First-principles data

Task: estimate the r2SCAN+rVV10 result for Ca6Bi2S9 (C2/c) (no spin).
Answer: crystallographic density Dx 3.80 g cm⁻³ and cohesive energy 4.56 eV atom⁻¹

Q: What does r2SCAN+D4 give for ScTe3 (P3m1)?
A: The crystallographic density Dx is 5.67 g cm⁻³ and the DOS(EF) is 0.158 per eV per atom.

Task: estimate the r2SCAN result for GeO5S (C2/c).
Answer: crystallographic density Dx 3.95 g cm⁻³, energy above the lowest-energy combination of other phases 26 meV/atom and cohesive energy 4.46 eV atom⁻¹

Q: What does r2SCAN give for Nb2Li5NaSi8O24 (P1)?
A: The crystallographic density Dx is 3.14 g cm⁻³, the energy above the lowest-energy combination of other phases is 25 meV/atom and the cohesive energy is 6.03 eV atom⁻¹.

Task: estimate the r2SCAN result for NbCo (Pm-3m).
Answer: crystallographic density Dx 8.62 g cm⁻³, cohesive energy 5.71 eV atom⁻¹ and DOS(EF) 0.368 per eV per atom

Task: estimate the r2SCAN+rVV10 result for Sn2Bi2O7 (P41212).
Answer: crystallographic density Dx 8.44 g cm⁻³, energy above the lowest-energy combination of other phases 11 meV/atom and cohesive energy 4.57 eV atom⁻¹

Q: What does r2SCAN give for Zn2Ru4Si3 (I4/mmm)?
A: The crystallographic density Dx is 8.97 g cm⁻³, the energy above the lowest-energy combination of other phases is 10 meV/atom, the cohesive energy is 5.18 eV atom⁻¹ and the DOS(EF) is 0.33 per eV per atom.

Q: What does r2SCAN+rVV10 give for SnHgCs2S4 (P2/c)?
A: The crystallographic density Dx is 4.47 g cm⁻³, the energy above the lowest-energy combination of other phases is 37 meV/atom and the cohesive energy is 3.15 eV atom⁻¹.

Q: What does r2SCAN+rVV10 give for MoPo2O7 (Pmn21)?
A: The crystallographic density Dx is 6.67 g cm⁻³, the energy above the lowest-energy combination of other phases is 30 meV/atom and the cohesive energy is 4.59 eV atom⁻¹.

Q: What does r2SCAN+rVV10 give for SnSeS (Pnma)?
A: The crystallographic density Dx is 5.26 g cm⁻³, the energy above the lowest-energy combination of other phases is 75 meV/atom and the cohesive energy is 3.49 eV atom⁻¹.

Q: What does r2SCAN+U give for V3CaO4 (Cmmm)?
A: The crystallographic density Dx is 4.91 g cm⁻³ and the energy above the lowest-energy combination of other phases is 58 meV/atom.

Q: What does r2SCAN+rVV10 give for CdAs2O6 (P321)?
A: The crystallographic density Dx is 6.32 g cm⁻³, the energy above the lowest-energy combination of other phases is 126 meV/atom and the cohesive energy is 4.07 eV atom⁻¹.

Q: What does PBEsol give for La3Sb2Se3 (P4/nmm)?
A: The crystallographic density Dx is 6.83 g cm⁻³, the energy above the lowest-energy combination of other phases is 6 meV/atom and the DOS(EF) is 0.25 per eV per atom.

Q: What does r2SCAN give for Sc5O4N2 (Cmcm)?
A: The crystallographic density Dx is 4.25 g cm⁻³, the energy above the lowest-energy combination of other phases is 97 meV/atom, the cohesive energy is 6.81 eV atom⁻¹ and the DOS(EF) is 0.27 per eV per atom.

Q: What does r2SCAN+rVV10 give for Bi8W60Zr8Cs (P4/mmm)?
A: The crystallographic density Dx is 15.09 g cm⁻³, the energy above the lowest-energy combination of other phases is 77 meV/atom, the cohesive energy is 7.48 eV atom⁻¹ and the DOS(EF) is 0.36 per eV per atom.

Task: estimate the r2SCAN result for Heusler Pd2LiSi.
Answer: crystallographic density Dx 8.00 g cm⁻³, energy above the lowest-energy combination of other phases -28 meV/atom, cohesive energy 4.29 eV atom⁻¹ and DOS(EF) 0.38 per eV per atom